Task: estimate the DFT-r2SCAN result for KPN2 [I-42d, no. 122].
Answer: volume 12 Å³/atom

Task: estimate the DFT-r2SCAN result for Ca2MgAuN [P4/mmm, no. 123].
Answer: formation energy -0.8 eV/atom

Task: estimate the DFT-r2SCAN result for CePtZn [Pnma, no. 62].
Answer: electrons per atom (filled shells, Zn 3d) 9.9 and band centre from the Fermi level (filled shells, Zn 3d) -7.26 eV

Q: What does DFT-r2SCAN give for HfTiZn [I4mm, no. 107]?
A: The states at the Fermi level per eV per atom of its element (Hf 5d) is 0.68, the states at the Fermi level per eV per atom of its element (Ti 3d) is 1.18 and the states at the Fermi level per eV per atom of its element (Zn 3d) is 0.017.